Simulation summary

compound, case, functional, remark, result
a-SiO2 with 1.4 free OH/nm², "recoil ejection of H from the surface, PKA: outermost H with 1 H–O bond to the surface, E_PKA = 7.391 eV, direction: outward normal, cell: 1.45 nm², temperature: 0 K, one trajectory", r²SCAN molecular dynamics, a learned potential made the glass, potential energy change at 1.45 fs 0.68 eV; potential energy change at 3.06 fs 2.56 eV; potential energy change at 5.01 fs 4.17 eV; potential energy change at 8.22 fs 4.99 eV; potential energy change at 13.77 fs 5.40 eV
bare Pt(111) surface, "one impact of a neutral 14.3 eV Xe atom, impact at 45° to the surface normal on a slab at 0 K, incoming line at perpendicular distances of 1.84 and 1.91 Å from two uppermost Pt atoms, depth positive below the highest host atom and negative above", r²SCAN molecular dynamics, "one trajectory, not a mean", potential energy change at 251.2 fs 3.99 eV; potential energy change at 292.6 fs 3.07 eV
H-terminated Si(100)-(2×1) (initially one H per dimer atom) with 1.7 H atoms per nm² replaced by F, "recoil ejection of SiF from the surface, 8.683 eV of recoil energy imparted along the outward normal to the entire SiF moiety, attached via 3 Si–Si bonds with its Si lying 1.51 Å beneath the topmost atom, 1.18 nm² simulation cell, 0 K, single run", r²SCAN molecular dynamics, -, potential energy change at 8.8 fs 0.97 eV; potential energy change at 19.3 fs 3.01 eV; potential energy change at 29.8 fs 4.54 eV; potential energy change at 44.8 fs 5.42 eV; potential energy change at 61.3 fs 5.71 eV; potential energy change at 79.3 fs 6.34 eV
bare (-111)-oriented monoclinic HfO2 surface, "one impact of a neutral 15 eV Ar atom, incident along the normal, aimed at a point 0.1 Å from the highest Hf atom, on a line that passes 1.69 Å from O at the top and 0.10 Å from Hf 0.9 Å below the top, slab at 0 K, depths below the host's highest atom, negative above it", r²SCAN molecular dynamics, "one trajectory, not a mean", potential energy change at 51.3 fs 2.22 eV; potential energy change at 62.6 fs 3.07 eV; potential energy change at 73.5 fs 3.54 eV; potential energy change at 115.1 fs 5.54 eV
bare W(110) surface, "one impact of a neutral 35 eV Ar atom, normally incident, aimed 0.87 Å from a top-layer W atom and 0.84 Å from one 2.1 Å deep, substrate temperature 0 K, depths relative to the highest substrate atom, negative above it", r²SCAN molecular dynamics, "one trajectory, not a mean", potential energy change at 1 fs -0.03 eV; potential energy change at 6 fs 0.00 eV; potential energy change at 11 fs 0.21 eV; potential energy change at 16 fs 1.28 eV; potential energy change at 21.3 fs 8.01 eV; potential energy change at 26.4 fs 22.03 eV